Formula	Case	Theory	Net spin on all the Al atoms [electrons]	Net spin on all the C atoms [electrons]	Net spin on all the F atoms [electrons]	Net spin on all the O atoms [electrons]
α-Al2O3	(C_{Al}–F_{O}) defect complex, charge +1, spin 1/2, about C1 symmetry	PBEsol on HSE06 geometries	0.06	0.63	0.00	0.31